Calculated properties

rhombohedral Hf6Zn7 in #166 by vdW-DF2 -> density of states within about 0.4 eV of the Fermi level 0.855 states/eV per atom
Y2Pt5Cu5 in Pmmm, neutral Y-on-Pt antisite (next to 4 Cu, 5 Pt and 3 Y), 24-atom cell by HSE06 hybrid DFT -> density of states within about 0.4 eV of the Fermi level 0.330 states/eV per atom
cubic K2NaCrF6 (1 1 0) in #225, 8.8 Å film by HSE06 hybrid DFT -> mean distance to the nearest neighbour 2.096 Å, distance between the film's outermost nuclei 8.335 Å, shortest distance between two atoms 1.857 Å
orthorhombic LaPt2Ge (1 0 0) in #62, 7.6 Å film by HSE06 hybrid DFT -> computed band gap 0.00 eV